{"compound": "AuInGa2", "space_group": "P4/mmm", "system": "on the lattice of AuInSn2", "method": "HSE06", "calculated band gap [eV]": 0.00}
{"compound": "PbMnTi", "space_group": "P6₃/mmc", "method": "vdW-DF", "remark": "doubtful", "calculated band gap [eV]": 0.00}